Simulation summary

Crystal, Symmetry, Case, Theory, Result
Ca2PF, Pmmn, +3% biaxial strain in the (001) plane, r2SCANh, "calculated smallest direct gap 2.186 eV; strain energy 12.51 meV atom⁻¹; average in-plane normal stress (+ tensile, − compressive) 2.985 GPa"
ZrPtAl, P-62m, -, HSEsol, atomic volume 17.3 Å3/atom